Simulation summary

Task: estimate the HISS result for Fe_In with added H near the a-HfO<sub>2</sub>/a-In<sub>2</sub>O<sub>3</sub> interface (3.0 Å into the amorphous In2O3 from interface 1) (remark: one site in one model; includes a wider rearrangement of the stack; involves a charge at which the stack's own anions bond to each other; not checked against measurements).
Answer: transition level above valence band of amorphous In2O3 (+4/+3) 1.25 eV, transition level above valence band of amorphous In2O3 (+4/+2) 1.83 eV and transition level above valence band of amorphous In2O3 (+3/+1) 1.85 eV